Computed values

DFT (PBEsol) gives monoclinic TiSi2O6 in C2, no. 5 (uniaxial strain ε = -1.2% along [010]) a calculated VBM–CBM gap of 4.43 eV. PBE+D3(BJ) predicts that CdSn2ZnO4 in P4mm (remark: doubtful: the gap is so narrow that the bands may be crossed or inverted) has a calculated VBM–CBM gap of 0.10 eV. B3PW91 gives tetragonal LiCuBr2 in P-4m2, no. 115 ((001) biaxial strain, ε = -0.75%) a calculated VBM–CBM gap of 3.08 eV. r²SCAN+rVV10 gives orthorhombic Ga4PSb3 in Pmm2, no. 25 a calculated VBM–CBM gap of 0.33 eV. DFT (PBEsol) predicts that orthorhombic KSbCuO3 in Imm2, no. 44 has a calculated VBM–CBM gap of 0.00 eV. DFT (PBEsol) gives rock-salt InSb in Fm-3m, no. 225 ((001) biaxial strain, ε = +0.5%) a calculated VBM–CBM gap of 0.00 eV. Experimentally, unstrained InSb (cubic, F-43m) has a band gap of 0.18 eV (300 K). GLLB-SC predicts that trigonal MgCd4ZnS6 in P3m1, no. 156 ((10-10) biaxial strain, ε = -1.2%) has a calculated VBM–CBM gap of 2.74 eV. mBJ gives cubic Al4Sb3As in P-43m, no. 215 a calculated VBM–CBM gap of 1.37 eV.